Simulation summary

[HSE06 on r2SCAN+rVV10 geometries] rock salt-type GaN:Li,Zr (12.5% Li, 25% Zr, relative to all cations), stress-free, one quasi-random Ga30Zr12Li6N48 cell (remark: this method missed its lab check): calculated band gap (counting any defect levels) = 2.5 eV
[HSE06 on r2SCAN+rVV10 geometries] perovskite-phase BaZrO₃ with 1 bismuth and 1 sodium co-substituted for barium in every 8 formula units, lowest arrangement found, stress-free, space group Pm (remark: not checked against measurements): calculated band gap = 4.8 eV
[HSE06 on r2SCAN+rVV10 geometries] polar orthorhombic (Pca21) HfO₂ with Al on 3.12% of the cation sites and P on 3.12% of the cation sites, stress-free, one quasi-random Hf30AlPO64 cell (remark: not checked against measurements; a more distorted form of the stress-free polar phase is lower): calculated band gap (counting any defect levels) = 6.0 eV
[HSE06 on r2SCAN+rVV10 geometries] polar o-HfO₂ with 6.25% of the cations replaced by Gd and 1.56% of the O sites left vacant as compensation, (001) film at +2% biaxial strain, one quasi-random Hf30Gd2O63 cell, uniform polarization reversal through the tetragonal structure (remark: the tetragonal structure is distorted; 4f levels left out): calculated band gap (at the transition state) = 5.4 eV
[r2SCAN] antipolar orthorhombic (Pbca) ZrO2 with Si on 6.25% of the cation sites and Ti on 6.25% of the cation sites, stress-free, one quasi-random Zr28Si2Ti2O64 cell (remark: not checked against measurements): calculated band gap (counting any defect levels) = 3.3 eV
[LDA] layered hexagonal GaN alloyed with Mg and Sn (4.17% and 4.17% of the cation sublattice, respectively), flat layers imposed, stress-free, one quasi-random Ga44Mg2Sn2N48 cell (remark: the same calculation in HSE06 missed its lab check): calculated band gap (counting any defect levels) = 1.4 eV
[HSE06 on r2SCAN+rVV10 geometries] non-polar orthorhombic (Pbcn) HfO2 with Al on 12.5% of the cation sites and Mo on 6.25% of the cation sites, stress-free, one quasi-random Hf26Al4Mo2O64 cell (remark: not checked against measurements): calculated band gap (counting any defect levels) = 3.2 eV
[PBEsol] polar o-ZrO₂ with 6.25% of the cations replaced by Ga and 1.56% of the O sites left vacant as compensation, clamped to the polar phase's (001) plane at +1% biaxial strain, in its own lowest orientation, one quasi-random Zr30Ga2O63 cell (remark: not checked against measurements): calculated band gap (counting any defect levels) = 3.5 eV
[PBEsol] nonpolar orthorhombic Pbcn Hf₀.₅Zr₀.₅O₂ co-doped with 6.25% Al on the cation sublattice and 3.12% H on the anion sublattice, stress-free, one quasi-random Hf15Zr15Al2O62H2 cell (remark: not checked against measurements): calculated band gap (counting any defect levels) = 4.2 eV
[LDA] a bilayer of ZrSSe (Se-Zr-S from the bottom) on SnSe2 in AbC AcB stacking, sites lettered from the bottom, anions in capitals, strained to a common lattice (remark: not checked against measurements): calculated band gap = 0.4 eV
[HSE06 on r2SCAN+rVV10 geometries] polar Pca2₁ orthorhombic ZrO₂, (101) film at -2% biaxial strain, uniform polarization reversal with oxygen crossing the cation planes, through Pbcm: calculated band gap (at the transition state) = 5.5 eV
[LDA] two GaSe-type GaTe layers stacked antiparallel in the AbbA BaaB sequence, sites lettered from the bottom, anions in capitals (remark: not checked against measurements): calculated band gap = 0.8 eV